Calculated properties

With r2SCAN+rVV10, we obtain for one N atom on free-standing graphene with a four-atom hole (one C and its three neighbours) (remark: barely checked against measurements) an E_b (most stable site, vs. free atom, positive when bound) of 7.93 eV, an E(adsorbed) − E(sheet) − ½E(N2), deepest site of -3.15 eV and a ΔE_trap at the deepest site (relative to a pristine-sheet adatom, negative if trapped) of -7.47 eV.
With PBEsol on rescaled r2SCAN geometries, we obtain for a pair of substitutional tantalum (replacing niobium) and interstitial oxygen atoms in Nb (space group #229) (108-site supercell, 2.24 Å apart, sharing 4 host neighbours, O beside 5 Nb) (remark: not checked against measurements) a binding energy of the complex (positive if association is favoured) of -0.063 eV.
Calculations on the Ru-F pair (Ru on Mo's site and F off-centre on a vacant Mo site) in Mo (space group Im-3m) (108-site supercell, 3.45 Å apart, on lattice sites 2.73 Å apart, sharing no host neighbours, F beside 5 Mo) with PBEsol on rescaled r2SCAN geometries (remark: the same calculation in r2SCAN missed its lab check on indium's pairs in Cu and Ag; may include binding to the vacancy beside F) yield a binding energy of the complex (positive if association is favoured) of 0.381 eV.
With RPBE on r2SCAN+rVV10 geometries, we obtain for single Nb atom on freestanding 1T-HfS2 monolayer with two S vacancies at nearest sites on opposite faces (remark: the same calculation in r2SCAN+rVV10 missed its lab check) an E_b at the lowest-energy site, relative to the free atom (positive = bound) of 4.88 eV, an E_TS (through-sheet penetration, free atom = 0) of -2.77 eV, an energy of the most strongly bound site measured from the adatom state on the pristine sheet of -0.55 eV and an energy relative to an adatom on the pristine sheet at the transition state for passing through of 1.56 eV.